We ran r²SCAN on an O atom (bonded to 2 In, 1 Ga and 1 Zn; 2.34 Å from the defect) at an O vacancy (charge +2; the missing O was bonded to 3 In; nearest metals In at 2.3 Å, In at 2.5 Å, In at 2.7 Å, Ga at 3.2 Å and Ga at 3.6 Å) in low-density a-InGaZnO₄ model with ρ = 4.75 g·cm⁻³ (remark: such values missed their lab check; a learned potential made the glass) and found that its electric quadrupole coupling constant C_Q of the O-17 nucleus is 1.95 MHz and its electric-field-gradient (EFG) asymmetry η is 0.14.